Computed values

In3AlN3As [Pm], tellurium at the arsenic position, 1 in 4 / r2SCAN meta-GGA / substitutional energy 0.69 eV
Ag4Al7 [P1], Zn substituting for Ag (site 2 of 4), 1 in 12 / r2SCAN meta-GGA (remark: doubtful) / substitutional energy -0.01 eV